Computed values

| formula | functional | remark | hopping rate per path along the step edge, at its foot, at 25 °C [s⁻¹] | hopping rate per path along the step edge, at its foot, at 100 °C [s⁻¹] | hopping rate per path along the step edge, at its foot, at 250 °C [s⁻¹] | hopping rate per path along the step edge, at its foot, at 400 °C [s⁻¹] |
|---|---|---|---|---|---|---|
| single Cr adatom at a densely packed step edge of Au(100) | transition-state theory on r²SCAN+rVV10 | this method missed its lab check on barriers | 290000 | 8e+06 | 3.5e+08 | 2.9e+09 |
| single Bi adatom at a densely packed step edge of Pt(100) | transition-state theory on RPBE with r²SCAN+rVV10's prefactor | the same calculation in r2SCAN+rVV10 missed its lab check on barriers | 26000 | 1e+06 | 6.6e+07 | 6.6e+08 |